First-principles data

F diffusion along the coincidence-site-lattice interface between Cu(111) and β-Si$_3$N$_4$(0001), periodic interface cell with 9:1 surface cells, 0° between the lattices, Si$_3$N$_4$ strain -0.3% × -0.3%
functional: PBEsol
remark: the same calculation in r2SCAN missed its lab check; an idealized interface
migration barrier of the pair of substitutional F and a vacancy on Cu sites (along [-101]): 2.16 eV
migration barrier of the pair of substitutional F and a vacancy on Cu sites (along [1-21]): 2.16 eV
migration barrier of the interstitial F (along [-101]): 1.86 eV
migration barrier of the interstitial F (along [1-21]): 1.86 eV

4H-carborundum [P6$_3$mc, hexagonal], As-for-Si substitution complexed with a vanadium-for-Si substitution, 4H polytype, charge 0, spin 1, on the hexagonal site of Si and the quasi-cubic site of Si, about Cs symmetry, nucleus: As with 4 C at 1.89 to 1.94 Å, part of the defect, 3.17 Å from the atom with the most spin
functional: r2SCAN on HSE06 geometries
remark: the isotropic part lacks core polarization; in a test radical the isotropic part was over 25% off the all-electron value
isotropic ⁷⁵As hyperfine coupling a: 97.2 MHz
axial ⁷⁵As hyperfine coupling b (A∥ = a + 2b): 2.43 MHz

a regular Sn-Al bond with added 2 H near the interface of amorphous Al2O3 on SnO(001), 0.7 Å into the SnO from interface 1
functional: HISS
remark: one site in one model; the passivant doesn't stay bonded at the defect; the defect moves or rebonds away from this site; not checked against measurements
passivation reaction energy (negative if exothermic) exchanging atoms with H2 molecules (Fermi level at mid-gap of SnO): -0.70 eV

intermediate in the gas-phase ligand-exchange reaction MoF$_5$ + AlI$_3$ → MoF$_4$I + AlFI$_2$, doublet, with both the old and the new bonds
functional: ωB97X-D3(BJ)
entropy at 298 K and 1 bar relative to the separated reactants: -182.9 J/(mol K)
total Hirshfeld charge on the first reactant's atoms: -0.01 e
net spin population on the first reactant's atoms: 0.97

diffusion of zinc along a Σ7 (321)[$\bar{1}$11] symmetrical tilt grain boundary in face-centered cubic rhodium
functional: r²SCAN
remark: this method missed its lab check
segregation energy from its most stable site in bulk Rh (negative if bound): -0.14 eV

baddeleyite (zirconium(IV) oxide), Ba-for-Zr substitution, overall spin moment 0 μB when the defect charge is 0, 1 μB when it is -1
functional: DD-r2SCAN
remark: one charge is never the lowest (negative U)
transition level above valence band (0/-1): 1.98 eV
transition level below conduction band (0/-1): 4.03 eV

amorphous In-Ga mixed oxide with a molar In-to-Ga ratio of 1:1, O atom (neighbours Ga at 1.88 Å (which has 4 O), In at 2.05 Å (4 O), In at 2.13 Å (5 O)), non-defective cell, melt-quench realization 7, spectrum broadened by 1 eV, photon energies calibrated using the experimental ZnO peak
functional: r2SCAN with half a core hole
remark: not checked against measurements; a learned potential made the glass
peak cross-section of the O K-edge absorption (1st of 2 peaks): 1.12 Mb
peak cross-section of the O K-edge absorption (2nd of 2 peaks): 0.94 Mb

2-atom bismuth cluster supported on the bare (10$\bar{1}$0) surface of wurtzite ZnO, lowest-energy structure found, unreacted with the surface
functional: HSE06+D3(BJ)//r2SCAN+rVV10
remark: the same calculation in r2SCAN+rVV10 missed its lab check
binding energy per atom against isolated adatoms (positive if bound): 0.69 eV
energy to detach one atom as an isolated adatom: 1.39 eV
binding energy per atom against free atoms (positive if bound): 2.37 eV

surface obtained by adding 11.2 H atoms per nm² to the bare (100) face of TiN, recoil ejection of NH3 from the surface, NH$_3$ with 1 N-Ti bond to the surface given 1.129 eV of translational energy straight out along the normal, its N starting 0.49 Å under the highest atom, single run in a 0.71 nm² cell at 0 K
functional: r2SCAN molecular dynamics
remark: may be off, as the trajectory didn't conserve energy well
gain in potential energy (at 16.3 fs): 0.37 eV
gain in potential energy (at 34.3 fs): 0.70 eV
gain in potential energy (at 61.3 fs): 0.88 eV
gain in potential energy (at 92.8 fs): 0.96 eV
gain in potential energy (at 127.3 fs): 1.00 eV

a-C:H (36% H) containing one added Y atom, q = +2, midgap Fermi level, mean over the most stable site in each supercell
functional: r²SCAN
remark: not checked against measurements; the glass is a bond-switching model; charge or spin leaves the guest in some cells; the glass settled further in some cells
solution energy (against bulk Y): 1.67 eV
solution energy (against a free Y atom): -2.44 eV

baddeleyite-type hafnium(IV) oxide, Ba-for-Hf substitution complexed with a F-for-O substitution, most stable configuration of each charge state
functional: r²SCAN
remark: not checked against measurements
lowest principal value of the elastic dipole (positive if it expands the crystal) (charge -3, Fermi level at the valence band top): 22.8 eV
middle principal value of the elastic dipole (positive if it expands the crystal) (charge -3, Fermi level at the valence band top): 26.5 eV
highest principal value of the elastic dipole (positive if it expands the crystal) (charge -3, Fermi level at the valence band top): 35.0 eV

gaseous AlMe(NEtMe), name: (ethylmethylamido)(methyl)aluminium
functional: G0W0@ωB97X-D3(BJ)//ωB97X-D3(BJ)
remark: not checked against measurements
binding energy of occupied level 13 (counted from the highest, with levels of like energy grouped): 19.3 eV
binding energy of occupied level 14 (counted from the highest, with levels of like energy grouped): 21.6 eV
binding energy of occupied level 15 (counted from the highest, with levels of like energy grouped): 21.9 eV
binding energy of occupied level 16 (counted from the highest, with levels of like energy grouped): 23.8 eV
binding energy of occupied level 17 (counted from the highest, with levels of like energy grouped): 27.2 eV